orthorhombic AlGa2As3 [Cmc21, no. 36], (010) surface, slab thickness = 10.4 Å by HSE06@PBE => electron affinity (EA) 3.49 eV
orthorhombic SnGeSSe [Pmc21, no. 26], 2D sheet, layer count 2 by HSE06@PBE (remark: doubtful) => electron affinity (EA) 3.82 eV
wurtzite HgTe, (10-10) surface, slab thickness = 12.0 Å by PBEsol+D3 => electron affinity (EA) 4.06 eV [expt.: HgTe (F-43m): electron affinity = 5.5 eV]
rhombohedral In2Al3P2As3 [R3m, no. 160], (11-20) surface, slab thickness = 8.1 Å by DFT-PBE => electron affinity (EA) 3.97 eV
rhombohedral In2NSb [R3m, no. 160], (11-20) surface, slab thickness = 3.9 Å by DFT-PBEsol => electron affinity (EA) 4.00 eV
InGaS3 [C2/m], (001) surface, 14.0 Å film by DFT (r2SCAN) => electron affinity (EA) 5.71 eV
ZnSiO3 [C2/m], (100) surface, 17.8 Å film by HSE06@PBE => electron affinity (EA) 4.64 eV
tetragonal BaLi2GeS4 [I-42m, no. 121], (100) surface, slab thickness = 13.4 Å by DFT-PBE => electron affinity (EA) 3.93 eV